DFT results

monoclinic O₉Sb₃Y (P2₁/m, #11) | HSE06 | theoretical electronic band gap: 3.38 eV
tetragonal AuGeMg₄ (P4/mmm, #123) | r2SCAN | theoretical electronic band gap: 0.00 eV
orthorhombic B₃Be₂KO₇ (Pmn2₁, #31) | HSE06 | theoretical electronic band gap: 6.72 eV
tetragonal Mn₄N₃ (I4/mmm, #139) | r2SCAN | theoretical electronic band gap: 0.00 eV
tetragonal CoKOsP₂ (I-4m2, #119) | HSE06 | theoretical electronic band gap: 0.00 eV
tetragonal Nd₁₀S₁₉ (P4₂/n, #86) | HSE06 (remark: 4f levels left out) | theoretical electronic band gap: 1.19 eV
monoclinic Cl₄RuY₄ (C2/c, #15) | r2SCAN+rVV10 | theoretical electronic band gap: 0.67 eV
trigonal BaCl₆LiTm (P-31c, #163) | HSE06 (remark: 4f levels left out) | theoretical electronic band gap: 6.93 eV
triclinic Ag₂CuF₈La (P-1, #2) | HSE06 | theoretical electronic band gap: 0.00 eV
Y7Cu3 (P63mc) | r2SCAN | theoretical electronic band gap: 0.00 eV
monoclinic MoO₆U (P2₁/c, #14) | HSE06 | theoretical electronic band gap: 4.17 eV
GdInBr6 (C2) | HSE06 | theoretical electronic band gap: 3.70 eV